Calculated properties

1. P63/mmc K3Sb(10-10) on Immm Rb2PtS2(011): r2SCAN+rVV10 with HSE06 band edges valence offset (film less substrate) 0.999 eV, conduction offset (film less substrate) -0.543 eV
2. Fm-3m NaCl(100) on I-42d SiO2(001): r2SCAN+rVV10 shortest distance across 2.08 Å